WMoTi2C2 (#156), 2:2 superlattice; PBEsol; DOS near EF (about ±0.4 eV): 0.532 states/eV per atom
Ni2Pd2Co2FeMn (#47), 2:2 superlattice; PBEsol; DOS near EF (about ±0.4 eV): 1.005 states/eV per atom; spin polarisation near the Fermi level: -25.42 %; maximum site-projected spin moment: 3.125 μB
Nb2TiHfN4 (#10); PBE; DOS near EF (about ±0.4 eV): 0.415 states/eV per atom
Re6GaIr (P4/mmm), 1 + 1 superlattice; SCAN; DOS near EF (about ±0.4 eV): 0.897 states/eV per atom
CoNiTa4 (P4/mmm), 1 + 1 superlattice; PBE; DOS near EF (about ±0.4 eV): 1.167 states/eV per atom; spin polarisation near the Fermi level: 5.92 %; maximum site-projected spin moment: 0.618 μB
SbAlNAs (#156); LDA (remark: doubtful); DOS near EF (about ±0.4 eV): 0.129 states/eV per atom
NiFeB2 (#26); optB88-vdW; DOS near EF (about ±0.4 eV): 0.406 states/eV per atom
YGe2 (#191); PBE; DOS near EF (about ±0.4 eV): 0.465 states/eV per atom
Sc (Fm-3m); LDA (VWN); DOS near EF (about ±0.4 eV): 1.923 states/eV per atom
Ta2CN (#25); PBE; DOS near EF (about ±0.4 eV): 0.521 states/eV per atom
ordered Na0.5Li0.5Te (#156); PBEsol; DOS near EF (about ±0.4 eV): 0.120 states/eV per atom
Cd2AsH (#123); SCAN; DOS near EF (about ±0.4 eV): 0.214 states/eV per atom